Calculated properties

a free-standing (110) film of 6 cation layers cut from tetragonal (P42/nmc) Hf0.5Zr0.5O2, indexed on a 3.6 × 3.6 × 5.2 Å cell, Hf and Zr in alternate planes, with 1 × (3 O replaced by 2 N) on each face per 26 Å² cell
functional: one-shot HSE06 on r²SCAN+rVV10 orbitals and geometries
remark: this method missed its lab check; it may have no barrier to the lower form; only metastable; the k-mesh can miss a band edge
ionisation potential from the bulk valence band maximum at the higher-vacuum-level face: 9.10 eV
bulk-based ionization potential (IP) of the surface with lower E<sub>vac</sub>: 7.46 eV